Sb_Ge at the a-Ti0.50(Si,Ge)0.50/Si0.5Ge0.5 interface (layer 2, site 3, neighbors: 4 Si, sample 15) was studied in PET-MAD (a learned potential, unrelaxed), where its segregation energy relative to the bulk equals -0.316 eV. Within r2SCAN (VASP, relaxed), the sulfur dopant replacing germanium at site 1 of atomic plane 5 (coordinated by 4 Ge) at the interface between germanium and amorphous Ti0.50Ge0.50, sample 1 is found to have a segregation energy relative to the bulk of -0.0893 eV, a ΔΦBn of -0.766 eV and a volume expansion caused by the dopant of 5.05 Å³. Within r2SCAN (CP2K, on a learned potential's structure), the Ru (10-12) GB decorated with S on the dilated substitutional site is found to have a specific resistance of 0.6978 fΩ m². the antimony dopant replacing silicon at site 1 of atomic plane 3 (coordinated by 4 Si) at the interface between silicon and amorphous Ti0.33Si0.67, sample 4 was studied in HSE06 + SOC, where its segregation energy relative to the bulk equals -0.602 eV and its ΔΦBn equals -0.754 eV. the As impurity occupying Si site 8 in the amorphous Ti0.50Si0.50 contact film on Si (sample 1, neighbouring atoms: 7 Ti and 1 Si) was studied in a tunnelling model on HSE06 + SOC, where its log₁₀ of contact resistivity ρc in Ω-cm² equals -9.26. a-Ti0.50(Si,Ge)0.50/Si0.5Ge0.5 contact sample #16 with Si-site P (plane 1, site #2, neighbors 2 × Ti, 2 × Ge, 1 × Si) was studied in r2SCAN (VASP, relaxed), where its segregation energy relative to the bulk equals -1.04 eV, its ΔΦBn equals -0.176 eV and its volume expansion caused by the dopant equals -0.940 Å³. Within PET-MAD (a learned potential), the W Σ13(510) GB with interstitial Si at site 1 and substitutional Si at the large-volume site is found to have an energy of segregation per defect of -1.29 eV and an excess volume of 1.22 Å. the Cu Σ5(210) GB with a vacancy at its small-volume site (4× supercell) was studied in PET-MAD (a learned potential), where its energy of segregation per defect equals -0.87 eV, its grain boundary energy equals 1.06 J m⁻² and its excess volume equals 0.307 Å. Within HSE06, a diffusion jump of S across Si(III)–O–Si(IV) unit 45 (Si–O–Si angle of 151°) at the interface of SiO2 with (111)-oriented silicon in model E is found to have a form. energy w.r.t. the atom in c-Si of 1.13 eV, a ΔE of the hop of 0.578 eV and a hopping barrier of 1.06 eV. Within LDA (SIESTA, unrelaxed, minimal basis), a (21-30) boundary between two Ru grains is found to have a specific resistance of 0.3991 fΩ m². Na hopping along Si⁰-Si²⁺-O at a Si(001)/SiO2 interface, model A (entry 10: Si-Si 2.37 Å, Si-O-Si 138°) was studied in PET-MAD (a learned potential), where its ΔE of the hop equals -1.99 eV and its hopping barrier equals 0.333 eV. sample 11 of the Si0.5Ge0.5/amorphous Ti0.50(Si,Ge)0.50 junction with Ga in place of Si at film site 1 (neighboring atoms: 2 Ge and 2 Si) was studied in a tunnelling model on r2SCAN (our DFT code, on VASP's structure, k points: 4), where its log₁₀ of contact resistivity ρc in Ω-cm² equals -9.25. Within a tunnelling model on HSE06 + SOC, substitutional Se on Si site 1 (1 Mo and 4 Si neighbors) in layer 1 of the a-Mo0.33Si0.67/Si interface (sample 1) is found to have a log₁₀ of contact resistivity ρc in Ω-cm² of -8.51. oxygen on V(110) at -2% strain was studied in PET-MAD (a learned potential), where its energy of adsorption of oxygen at 1/4 ML surface coverage equals -6.42 eV, its differential Ead of O (θ from 1/4 to 1/2 ML) equals -5.56 eV, its E_ads(O) from 1/2 to 1 ML equals -4.50 eV and its perpendicular O–substrate stretch at θ = 1/4 ML equals 543 cm-1. Within r2SCAN (VASP, relaxed, arrangements: 3), Si hopping along CH2(for O)-Si⁴⁺-CH2(for O) at a Si(001)/SiO2 interface, model A (around 19: Si-O-Si 144° and 155°) is found to have a form. energy w.r.t. the atom in c-Si of 3.18 eV and a ΔE of the hop of 0.605 eV. Within PET-MAD (a learned potential), O hopping along Si⁰-Si²⁺-O at a rough Si(001)/SiO2 interface (entry 20: Si-Si 2.34 Å, Si-O-Si 140°) with charge +1 is found to have a ΔE of the hop of 5.59 eV and a hopping barrier of 5.85 eV. Within the mean of r2SCAN and BEEF-vdW, oxygen on Ir_ML/Pd(111) is found to have an energy of adsorption of oxygen at 1/4 ML surface coverage of -2.20 eV, a differential Ead of O (θ from 1/4 to 1/2 ML) of -1.70 eV, an E_ads(O) from 1/2 to 1 ML of -0.77 eV, a work function shift at 1/4 ML coverage of 0.14 eV, a perpendicular O–substrate stretch at θ = 1/4 ML of 442 cm-1 and a ΔE_swap of the top two layers with O adsorbed of 0.13 eV/atom. oxygen on a monolayer of Al on Ti on Al(111) at +2% strain was studied in HSE06 (our DFT code, free layers: 2, k points: 12, layers: 4), where its energy of adsorption of oxygen at 1/4 ML surface coverage equals -4.50 eV, its differential Ead of O (θ from 1/4 to 1/2 ML) equals -4.67 eV, its E_ads(O) from 1/2 to 1 ML equals -5.28 eV and its work function shift at 1/4 ML coverage equals -0.35 eV. Within PET-MAD (a learned potential), germanium diffusion via Si⁰ → Si³⁺ → O at a +4.0%-strained Si(110)–SiO2 interface (model G, entry site 7, Si–Si distance of 2.42 Å, Si–O–Si bond angle of 128°) is found to have a form. energy w.r.t. the atom in c-Si of 1.68 eV and a ΔE of the hop of 0.628 eV. Within HSE06 (CP2K, on a learned potential's structure), H hopping along Si⁰-Si¹⁺-O at a Si(001)/SiO2 interface, model A (entry 16: Si-Si 2.34 Å, Si-O-Si 139°) with charge +1 is found to have a formation energy (references: atom in bulk crystalline Si, host with the same charge) of -1.22 eV and a ΔE of the hop of -0.382 eV. Within the mean of r2SCAN and BEEF-vdW, O_ads on Re(0001) covered with one monolayer of Ru (strain = +1.5%) is found to have an energy of adsorption of oxygen at 1/4 ML surface coverage of -3.01 eV, a differential Ead of O (θ from 1/4 to 1/2 ML) of -2.30 eV, an E_ads(O) from 1/2 to 1 ML of -1.84 eV, a perpendicular O–substrate stretch at θ = 1/4 ML of 459 cm-1 and a ΔE_swap of the top two layers with O adsorbed of -0.084 eV/atom. O-covered Be(0001) was studied in r2SCAN (VASP), where its energy of adsorption of oxygen at 1/4 ML surface coverage equals -3.98 eV, its differential Ead of O (θ from 1/4 to 1/2 ML) equals -3.73 eV, its E_ads(O) from 1/2 to 1 ML equals -1.95 eV and its perpendicular O–substrate stretch at θ = 1/4 ML equals 492 cm-1. Within PET-MAD (a learned potential, grain ang: 18, relaxed ang: 12), the S-doped Mo Σ5(310) GB (interstitial site 1) is found to have an energy of segregation per defect of -2.58 eV, a grain boundary energy of -0.997 J m⁻² and an excess volume of 0.748 Å. Within the mean of r2SCAN and BEEF-vdW, O_ads on Ni(111) covered with one monolayer of Fe (strain = +3%) is found to have an energy of adsorption of oxygen at 1/4 ML surface coverage of -3.36 eV, a perpendicular O–substrate stretch at θ = 1/4 ML of 504 cm-1 and a ΔE_swap of the top two layers with O adsorbed of 0.21 eV/atom. substitutional In on Si site 1 (1 Ti and 4 Si neighbors) in layer 2 of the a-Ti0.50Si0.50/Si interface (sample 2) was studied in a tunnelling model on r2SCAN (VASP, relaxed, spin orbit: False), where its log₁₀ of contact resistivity ρc in Ω-cm² equals -8.78. Within PET-MAD (a learned potential), the (10-11) grain boundary of Ru interstitially co-doped with O at site 1 and C at site 2 is found to have an energy of segregation per defect of -0.703 eV, a grain boundary energy of -1.31 J m⁻² and an excess volume of 1.03 Å. Within r2SCAN (our DFT code, on VASP's structure), the Si0.5Ge0.5/amorphous Ti0.50(Si,Ge)0.50 contact (wide sample 5) with Ge replaced by Sn in atomic layer 1 (site 4, 2 Ti and 2 Si nearest neighbours) is found to have a segregation energy relative to the bulk of -0.409 eV and a ΔΦBn of -0.0148 eV. Within PET-MAD (a learned potential), atomic oxygen on the Re(0001) surface following a 10 L O2 exposure at 450 K is found to have an adsorption energy E_ads of the final O adatoms of -4.19 eV and an average O adsorption energy of -4.57 eV. a Σ27(115) grain boundary in Cu with S for its tight atom, in a 2-fold cell was studied in r2SCAN, where its energy of segregation per defect equals -0.362 eV and its excess volume equals 0.580 Å. Within MP2 (PySCF), the AlF + F3Si–NH2 insertion reaction is found to have a barrier to insertion of 89.68 kJ mol⁻¹ and an energy of reaction of -63.89 kJ mol⁻¹. Within PET-OMATPES (a learned potential), a Σ3 twist (110) grain boundary in Co with B in hole 1 and S in hole 2 is found to have an energy of segregation per defect of -1.22 eV, a grain boundary energy of -0.389 J m⁻² and an excess volume of 0.627 Å. O_ads on Os(0001) covered with one monolayer of Pt (strain = +4.5%) was studied in PET-MAD (a learned potential), where its energy of adsorption of oxygen at 1/4 ML surface coverage equals -1.92 eV, its differential Ead of O (θ from 1/4 to 1/2 ML) equals -1.40 eV, its E_ads(O) from 1/2 to 1 ML equals -0.488 eV and its perpendicular O–substrate stretch at θ = 1/4 ML equals 373 cm-1.